When BaIrS2 [Cmcm, No. 63] is calculated with r2SCAN+rVV10, the formation enthalpy is -1.34 eV per atom. When Co2Ni [Pnma, No. 62] is calculated with SOGGA, the DOS within ~0.4 eV of E_F is 1.092 states/eV per atom, the spin polarization around the Fermi energy is -63.24 % and the largest on-site spin moment is 1.647 μB. When CsAg2IBrCl [Amm2, No. 38] ((1+1) SL) is calculated with SevenNet-l3i5 (machine-learned potential), the VRH shear modulus G is 3.73 GPa, the Hill Young's modulus E_H is 9.66 GPa, the highest Γ-point phonon frequency of the simulation cell is 200.5 cm^-1, the Poisson's ratio ν_H in the Hill approximation is 0.296, the aggregate compressional wave velocity V_P is 1.755 km s⁻¹ and the transverse acoustic velocity v_T in polycrystalline form is 0.945 km s⁻¹. We ran MS-B86bl on CrTi2HfC2N2 [Cm, No. 8] ((2+2) SL) (remark: doubtful: it includes the strain energy of another functional's geometry) and found that its formation enthalpy is -1.00 eV per atom. When MoV4 [I4/m] is calculated with WC, the DOS within ~0.4 eV of E_F is 1.345 states/eV per atom. We ran HISS+SOC on HfZrCu2SnSiP2 [Pmm2, No. 25] ((1+1) SL) and found that its computed VBM–CBM gap is 0.00 eV. When Ru6Al5Ge [Cmmm, No. 65] is calculated with GGA-PBEsol, the calculated density is 8.510 g/cm3, the mean nearest-neighbor separation is 2.561 Å, the a is 4.216 Å, the unit-cell parameter b is 12.65 Å, the c-axis length is 5.958 Å and the average distance from Ru to its 8 nearest neighbors is 2.581 Å. When Li2MnBr4 [Cmmm] is calculated with WC, the largest on-site spin moment is 4.295 μB, the magnetocrystalline anisotropy energy (MAE, easy axis positive) is -0.008 meV atom⁻¹, the MAE per unit volume (positive for easy-axis anisotropy) is -0.057 MJ/m³ and the orbital contribution to the magnetic moment of the most magnetic element is 0.015 μB. We ran WC on L12 TiZn3 and found that its computed VBM–CBM gap is 0.00 eV. We ran rev-vdW-DF2 on Mg2RuCu [P4/mmm, No. 123] and found that its computed VBM–CBM gap is 0.00 eV. When TiNbCo4 [F-43m, No. 216] ((1+1) SL) is calculated with SevenNet-0 (machine-learned potential), the compression modulus is 196 GPa. When KGaOS [Pmm2, No. 25] is calculated with GGA-PBEsol, the formation enthalpy is -1.25 eV per atom. When Ni3Au [C2/m, No. 12] is calculated with MACE-MPA-0 (machine-learned potential), the θ_D from elastic constants is 331.5 K. When MnVFeSi [F-43m, No. 216] ((1+1) SL) is calculated with GGA-PBEsol (remark: not the ground state), the net magnetic moment μ is 0.80 μB per atom. When Th2SnPbS6 [Pm, No. 6] ((1+1) SL) is calculated with HSE06, the computed VBM–CBM gap is 1.71 eV. When HfRh2AsP [P3m1, No. 156] ((1+1) SL) is calculated with TPSS, the DOS within ~0.4 eV of E_F is 0.526 states/eV per atom.